Simulation summary

| Compound | Space group | Functional | Remark | Magnetic moment per atom [μB per atom] |
|---|---|---|---|---|
| monoclinic YSb7(PO4)8 | Cm | rev-vdW-DF2 | - | 0.0 |
| orthorhombic HgInGaO4 | Imma | r²SCAN | - | 0.0 |
| monoclinic ordered Hf0.5Zr0.5S3 | Pm | r²SCAN+D4 | - | 0.0 |
| Cu2SiSe3 | Imm2 | r²SCAN+rVV10 | - | 0.0 |
| CaCeAg4 | Imm2 | r²SCAN | the magnetic order is undecided | 0.2 |
| orthorhombic scandium molybdate | - | r²SCAN | - | 0.0 |
| BiSiTe3 | R-3 | HSE06+D3 | - | 0.0 |
| trigonal Ca17PbGa18Se18S27 | P3m1 | vdW-DF-cx | - | 0.0 |